Calculated properties

formula, case, theory, remark, ¹⁷O QCC (C_Q) [MHz], electric field gradient asymmetry parameter
am-InGaZnO₄, "O atom (of a hydroxyl; neighbours Ga at 1.96 Å (which has 5 O), Zn at 2.15 Å (5 O), In at 2.63 Å (4 O); H at 0.965 Å; 0.97 Å from the defect) at interstitial H (charge -1; as a hydroxyl; nearest metals Ga at 2.5 Å, Zn at 2.7 Å, In at 3.0 Å, In at 3.2 Å and Zn at 3.6 Å)", LAK on r2SCAN geometries, "such values missed their lab check; a learned potential made the glass; metals trap two of the electrons, and in HSE06 such forms are almost never as stable as charge +1; includes a lasting rearrangement of the glass", -7.77, 0.56